Computed values

| compound | space group | case | theory | result | experiment |
|---|---|---|---|---|---|
| TaV₂Ni₆Mg₃ | Cmmm | - | BEEF-vdW | formation energy per atom -0.16 eV per atom | - |
| Hf₄Ru₅Zn | P4/mmm | at 15 GPa | HSE06 | calculated bandgap 0.00 eV | - |
| Ga₇AlS₈ | P3m1 | - | LDA | harmonic average of the effective mass of holes over crystal directions 0.587 m0 | - |
| Mg₂SnS₄ | I4̄2m | - | HSE06 | calculated bandgap 3.68 eV | Mg2SnS4 (orthorhombic, Pnma): band gap = 2.05 eV (approximate) |